Calculated properties

r2SCAN run on Zr segregant at the N-terminated Mo(110)/TiN(111) coincidence interface, area per solute 0.98 nm², supercell with 14:13 surface cells, rotation angle 0.8°, in-plane strains in TiN of 0.2% and -2.7% (remark: not checked against measurements; an idealized interface, with no sites tried inside the TiN; the fracture surfaces are metastable) finished: free-surface segregation energy from a substitutional site in bulk Mo (negative if bound) (solute on the Mo fracture surface) = -1.32 eV